Simulation summary

Calculations on the band of the Si-N stretch of NH2 bonded to Si (mixed with the motion of the slab's own bonds; the higher in wavenumber of 2 such; 2 modes per cell) at the reacting site after the step Ru(chd)(CO)3 → Ru(chd)(CO)2* + CO (chd = 1,3-cyclohexadiene) on β-Si3N4(0001) with 6.0 NH2/nm² and 6.0 NH/nm² (1.5 nm² cell) with GGA-PBEsol (remark: not checked against measurements; the product may have lower forms) yield a per-cell infrared absorption intensity for light polarized normal to the surface of 33 km/mol. With PBEsol (partly with r²SCAN force constants) + T-matrix and Boltzmann transport, we obtain for an yttrium substitutional on gallium (Y(Ga)) in gallium antimonide (neutral, Y relaxed off the site, like an interstitial beside a vacancy, 1e20 defects/cm³) (remark: the same calculation in r2SCAN missed its lab check; from a small supercell, whose images affect the defect strongly; the host's gap nearly or wholly closes in this functional) a k_L (T = 200 K) of 12.4 W m-1 K-1, a k_L (T = 400 K) of 7.54 W m-1 K-1 and a k_L (T = 600 K) of 5.50 W m-1 K-1.